compound, system, method, remark, result
gaseous La(OMe)2, name: dimethoxolanthanum, CCSD(T)//ωB97X-D3(BJ), not checked against measurements, vertical ionization energy 4.96 eV; adiabatic ionisation energy 4.79 eV; EA_vert 0.78 eV; adiabatic electron affinity (AEA) 0.79 eV; VDE of the anion 0.86 eV
gaseous BH2I, name: iodoborane, CCSD(T)//ωB97X-D3(BJ), -, vertical ionization energy 9.90 eV; adiabatic ionisation energy 9.82 eV
gaseous GeMe4, name: tetramethylgermane, r2SCAN-D4//ωB97X-D3(BJ), not checked against measurements, vertical ionization energy 9.64 eV; adiabatic ionisation energy 8.77 eV
gaseous Zn(NEtMe)2, name: bis(ethylmethylamido)zinc, B2GP-PLYP-D3(BJ)//ωB97X-D3(BJ), not checked against measurements, vertical ionization energy 7.49 eV; adiabatic ionisation energy 7.17 eV
gaseous SiMe3(tBu), name: (tert-butyl)trimethylsilane, ωB97M-V//ωB97X-D3(BJ), not checked against measurements, vertical ionization energy 9.27 eV; adiabatic ionisation energy 8.25 eV
gaseous C2F2, name: difluoroacetylene, PBE0-D3(BJ)//ωB97X-D3(BJ), -, vertical ionization energy 11.17 eV; adiabatic ionisation energy 10.81 eV
gaseous Htfac, name: trifluoroacetylacetone (enol), r2SCAN-D4//ωB97X-D3(BJ), this method's mean absolute error is over its lab check's limit, vertical ionization energy 9.78 eV; adiabatic electron affinity (AEA) 0.95 eV
gaseous VOBr2, name: dibromooxovanadium, r2SCAN-D4//ωB97X-D3(BJ), not checked against measurements; the double hybrid and the other functionals disagree, vertical ionization energy 9.52 eV
gaseous FeI(CO)2, name: dicarbonyliodoiron, CCSD(T)//ωB97X-D3(BJ), not checked against measurements, vertical ionization energy 7.99 eV; adiabatic ionisation energy 7.70 eV; adiabatic electron affinity (AEA) 2.33 eV
gaseous SnClBr3, name: tribromochlorotin, B2GP-PLYP-D3(BJ)//ωB97X-D3(BJ), not checked against measurements, vertical ionization energy 11.07 eV; adiabatic ionisation energy 10.35 eV; EA_vert 1.58 eV; adiabatic electron affinity (AEA) 2.59 eV; VDE of the anion 3.52 eV
gaseous GeH2(NMe3), name: dihydrido(trimethylamine)germanium, r2SCAN-D4//ωB97X-D3(BJ), not checked against measurements, vertical ionization energy 7.47 eV; adiabatic ionisation energy 6.87 eV; adiabatic electron affinity EA_ad (anion fragments into a weakly bound complex) 0.21 eV; E(neutral) − E(anion) at the optimised anion geometry (weakly bound fragments) 1.48 eV
gaseous NiCl2(NMe3), name: dichloro(trimethylamine)nickel, B2GP-PLYP-D3(BJ)//ωB97X-D3(BJ), not checked against measurements, vertical ionization energy 9.90 eV; adiabatic IE to a weakly bound cationic complex of fragments 8.88 eV; EA_vert 2.22 eV; adiabatic electron affinity (AEA) 2.37 eV; VDE of the anion 2.52 eV